First-principles data

compound; space group; case; functional; result
CsGaS₂-mC16; C2/c; p-type transport; HSE06 + spin-orbit coupling; "S at carrier concentration 1e+18 cm⁻³ and T = 900 K 822 μV K⁻¹; S at carrier concentration 1e+19 cm⁻³ and T = 900 K 623 μV K⁻¹; S at carrier concentration 1e+20 cm⁻³ and T = 900 K 425 μV K⁻¹; S at carrier concentration 1e+21 cm⁻³ and T = 900 K 231 μV K⁻¹"
RbOH; Cmc2₁; negative charge carriers (e⁻); HSE06 + spin-orbit coupling; "S at carrier concentration 1e+18 cm⁻³ and T = 900 K -521 μV K⁻¹; S at carrier concentration 1e+19 cm⁻³ and T = 900 K -325 μV K⁻¹; S at carrier concentration 1e+20 cm⁻³ and T = 900 K -145 μV K⁻¹"